r2SCAN+rVV10 on rescaled r2SCAN geometries gives Br trapped at a vacancy in W (Im-3m) (Br next to 14 W) (remark: not checked against measurements; the small cell strains the interstitial, raising its energy) an interstitial Br–vacancy binding energy without zero-point correction (positive = attractive) of 10.34 eV and a Br–vacancy binding energy (relative to interstitial Br, positive for attraction, with r2SCAN ZPE correction) of 10.39 eV.
r2SCAN gives Br trapped at a vacancy of Cu in CuAl₂ (I4/mcm) (Br next to 6 Al and 2 Cu, one Al atom moved from its own site to a site of Cu) (remark: not checked against measurements; the small cell strains the interstitial, raising its energy) an interstitial Br–vacancy binding energy without zero-point correction (positive = attractive) of 1.18 eV and a ZPE-corrected binding energy of interstitial bromine to the vacancy (positive for attraction) of 1.18 eV.